- bare Pnma-NiSi(010) (shortest cell edge along b), intact adsorbed SiH4, coverage 0.89 per nm²: r²SCAN on r²SCAN+rVV10 geometries (remark: the thin slab distorts; the surface is metastable, as it has a lower form; at best metastable, as a reacted form is lower) Φ_(surface+adsorbate) 4.63 eV
- the gas-phase dissociative electron attachment e⁻ + BMe(OMe)2 → BMe(OMe)⁻ + OCH3: B2GP-PLYP-D3(BJ)//ωB97X-D3(BJ) (remark: not checked against measurements) minimum energy thermochemically required for the reaction at 0 K 5.63 eV
- surface reaction CHCCHCHCHO_ads → CHCCHCHCO_ads + H_ads on single-crystal Mo(110): rev-vdW-DF2 (remark: not checked against measurements) surface reaction energy ΔE, each adsorbate in its own cell -0.62 eV
- bare tungsten(110), reaction phenol → OPh* + H* (by O-H scission), 1.13 nm² cell: rev-vdW-DF2//r²SCAN+rVV10 (remark: r2SCAN+rVV10 missed its lab check on barriers) E_a from the adsorbed state 0.31 eV, transition-state energy referenced to the reactants at infinite separation -2.36 eV
- the reaction Ni(CH2CHCH2)* → Ni* + CH2CHCH2* on Al/Ni-terminated NiAl(110): optB88-vdW//rev-vdW-DF2 (remark: this method puts whole depositions too far uphill) surface reaction energy ΔE, each adsorbate in its own cell 0.86 eV
- CH3O overlayer on Co(0001), 0.85 nm² cell: rev-vdW-DF2 (remark: not checked against measurements; a forced packing, past saturation) coverage-dependent average formation energy per adsorbate, θ = 11.8 nm⁻², relative to CH4, H2O and H2 in the gas phase 1.26 eV
- rutile SnO2 (P42/mnm), Al on Sn's site, in its lowest form at each charge: DD-r²SCAN (remark: not checked against measurements) (+/0) charge transition level above the VBM 0.91 eV, pressure coefficient of ε(+1/0) − E_V -10 meV/GPa, d[E_C − ε(+1/0)]/dP 64 meV/GPa
- hydroxylated tetragonal SrTiO3(001), SrO-ended, with 3.3 OH that bridge two Sr and 3.3 lattice OH per nm², etch step *Sr + *OH + HF(g) + NH3(g) → *Sr-F + H2O(g) + NH3(g) (HF turning OH into H2O, with NH3 as the proton's relay, with its F going to Sr), 1.21 nm² cell: rev-vdW-DF2//r²SCAN+rVV10 (remark: not checked against measurements; a barrierless path may exist; a higher saddle may lie on the way; the saddle covers only a later part of the step; the saddle may be that of another motion; the surface is metastable, as it has a lower form) activation energy from the initial state 0.03 eV, energy of the TS referenced to the separated reactants -1.54 eV, overall barrier including desorption (largest rise from any state to a later one) 1.16 eV
- wurtzite zinc monoxide, vacancy on the O sublattice next to a N atom occupying an O lattice site, charge 0, spin 1/2, about Cs symmetry, nucleus: Zn with 3 O at 1.93 to 1.98 Å, 3.37 Å from the atom with the most spin: r²SCAN on HSE06 geometries (remark: this charge is never the stable one) eQV_zz/h (⁶⁷Zn) 40.0 MHz, atomic spin population (Voronoi partitioning) 0.121 electrons
- clean (111)B surface of GaAs with 2×2 reconstruction, reaction Al(CH3)3(g) → Al(CH3)2* + CH3* (dissociative adsorption) at two atoms of one trimer (bare As and bare As), 1.66 nm² cell: r²SCAN+rVV10 (remark: not checked against measurements) adsorption energy before reaction, E(adsorbed) − E(separated) -0.61 eV, overall reaction energy, from the separated reactants to the product -0.90 eV
- beta-trisilicon tetranitride (P63/m), Si-on-N antisite defect next to an O atom occupying a N lattice site, in its lowest form at each charge: DFT-HSE06 (remark: the supercell may bias an open shell's anisotropy; not checked against measurements) formation energy relative to the unstrained crystal at -1.5% hydrostatic volume strain, charge -1, Fermi energy at the valence band edge 392 meV, formation energy relative to the unstrained crystal at +1.5% hydrostatic volume strain, charge -1, Fermi energy at the valence band edge -403 meV, change in defect formation energy at -2% biaxial strain in the (001) plane for charge state -1, with the Fermi level at the VBM 297 meV, ΔE_form (-1% strain, uniaxial stress ∥ [100], q = -1, E_F at VBM, most stable orientation) -35 meV, ΔE_form (+1% strain, uniaxial stress ∥ [100], q = -1, E_F at VBM, most stable orientation) -115 meV
- the reaction Ti(N(CH3)2)3(Cp)* → Ti(N(CH3)2)2(Cp)* + N(CH3)2* on Si-terminated C49-TiSi2(021) (axes a < c < b): r²SCAN+rVV10//rev-vdW-DF2 (remark: this method puts whole depositions too far uphill) surface reaction energy ΔE, each adsorbate in its own cell -1.71 eV
- amorphous SiO2 with 4.1 Si-CH3 per nm², Al atom (bonded to O and 2 C, and to O of the surface) of intact adsorbed AlMe2(OiPr), coverage 0.69 per nm²: HSE06 ΔSCF on r²SCAN+rVV10 geometries (remark: not checked against measurements; one small patch, and a learned potential made the glass) Al 2p3/2 core-level binding energy shift ΔE_B referenced to Al bonded to O and 2 C in the free Al(CH3)2(OiPr) molecule -0.95 eV
- 2H-MoTe2 (P63/mmc) substitutionally doped with arsenic to 5.4×10²⁰ cm⁻³ (2.08% of the tellurium sites), bulk layered crystal, periodic array of neutral dopants, at the undoped r2SCAN+rVV10 lattice, no spin-orbit coupling: r²SCAN on r²SCAN+rVV10 geometries (remark: the same calculation in HSE06 missed its lab check) optical effective mass along c of the undoped host in the rigid-band approximation at the same hole concentration 2.08 m_0, optical mass for E ⊥ c in the rigid-band model of the undoped crystal at matched hole density 1.04 m_0
- gas-phase EI fragmentation pathway ReO2Br + e⁻ → ReOBr + O⁺ + 2e⁻: B2GP-PLYP-D3(BJ)//ωB97X-D3(BJ) (remark: not checked against measurements) minimum energy thermochemically required for the reaction at 0 K 20.70 eV
- neutral Fe atom interacting with a neutral I atom in vacuum, lowest electronic state found, classical scattering by the repulsive part of the potential, by centre-of-mass energy: scalar-relativistic Hartree-Fock (remark: not checked against measurements) momentum transfer cross-section σ_mt at a collision energy of 100 eV 4.67 Å², momentum transfer cross-section σ_mt at a collision energy of 300 eV 2.88 Å², momentum transfer cross-section σ_mt at a collision energy of 1000 eV 1.52 Å², momentum transfer cross-section σ_mt at a collision energy of 3000 eV 0.798 Å²
- ordered Ge0.25Si0.75 (P-4m2), Ir atom occupying a Ge lattice site, an ordered alloy: DD-RSH-CAM (remark: this method missed its lab check) upper limit of the stable charge-state range 1 e, lower end of the stable charge-state range -1 e
- gas-phase EI fragmentation pathway RuO3F2 + e⁻ → RuO3F + F⁺ + 2e⁻: B2GP-PLYP-D3(BJ)//ωB97X-D3(BJ) (remark: not checked against measurements; the double hybrid and the other functionals disagree) minimum energy thermochemically required for the reaction at 0 K 18.43 eV
- low-density non-crystalline InGaZnO4 (mass density 5.24 g/cm³), In atom (bonded to 5 O; 3.44 Å from the defect) at an O vacancy (charge 0; the missing O was bonded to 3 In and 1 Zn; nearest metals In at 1.5 Å, In at 2.0 Å, Zn at 2.8 Å, In at 2.8 Å and In at 3.3 Å): HSE06 on r²SCAN geometries (remark: such values missed their lab check, which had only other elements; a learned potential made the glass; the sign means little, as η is near 1) ¹¹⁵In quadrupole coupling C_Q (eQV_zz/h) 86 MHz
- TiH2F⁻ formation by electron attachment to gas-phase TiH2F2 with loss of a neutral fluorine atom: PBE0-D3(BJ)//ωB97X-D3(BJ) (remark: not checked against measurements) minimum energy thermochemically required for the reaction at 0 K 4.80 eV
- B3 aluminum monophosphide, Sb atom occupying an Al lattice site, neutral, 1e20 defects/cm³: HSE06 (partly with r²SCAN force constants) + T-matrix and Boltzmann transport (remark: the same calculation in r2SCAN missed its lab check; from a small supercell, whose images affect the defect strongly; rough, as an atom is too loosely held to be harmonic; the force constants are rough) κ_L reduction at 300 K 74 %, extra thermal resistivity at T = 300 K 26 m K/kW
- gaseous SnH2Cl, name: chlorodihydridotin: binary-encounter-Bethe (BEB) theory on Hartree-Fock orbitals with an ωB97M-V threshold (remark: not checked against measurements) Maxwellian electron-impact ionization rate coefficient at T_e = 2 eV 3.2e-16 m³/s, Maxwellian electron-impact ionization rate coefficient at T_e = 3 eV 2.3e-15 m³/s, Maxwellian electron-impact ionization rate coefficient at T_e = 5 eV 1.4e-14 m³/s, Maxwellian electron-impact ionization rate coefficient at T_e = 10 eV 6.6e-14 m³/s
- aluminum(III) oxide (R-3c), (10-10) cleavage, corundum-type structure: DFT-r2SCAN (remark: this method missed its lab check; may depend on the slab's thickness; leaves out plastic flow and lattice trapping) Griffith K_Ic for the least tough crack-front direction 1.47 MPa m^0.5, ideally brittle (Griffith) mode I toughness, maximised over crack front orientation 1.49 MPa m^0.5
- Rh4/Ir(111), unreacted with the surface: r²SCAN+rVV10 (remark: this method missed its lab check; a larger cell may hold a lower, longer shape) energy of the heaped or upright form less the flat-lying form 1.41 eV